First-principles data

cubic Al2CoIr [Fm-3m] was studied in r2SCAN meta-GGA, where its volume equals 12.5 Å^3/atom.
Li2TaNbS6 [R3] (+2% biaxial strain in the (0001) plane) was studied in PET-OMat-S (machine-learned potential), where its volume equals 20.2 Å^3/atom.
monoclinic Ir3Pt5Si8 [Pm] (P = 4.5 GPa) was studied in DFT (PBEsol), where its volume equals 14.3 Å^3/atom.
Within r2SCAN meta-GGA, tetragonal Sn2Ba3 [P4_32_12] (under uniaxial strain of +1% in the [001] direction) is found to have a volume of 40.3 Å^3/atom.